Computed values

Ba<sub>2</sub>MnTeO<sub>6</sub> (Fm-3m, #225), (100) face, half a layer of Ba termination above O, from the bulk band edges / HSE06 / VBM depth below vacuum: 3.51 eV
Ca<sub>4</sub>RuO<sub>6</sub> (R-3c, #167), (01-12) face, half a layer of Ca termination above O, from the bulk band edges / r²SCAN (remark: The ionisation energy lies outside the usual range, so it may be wrong) / VBM depth below vacuum: 1.37 eV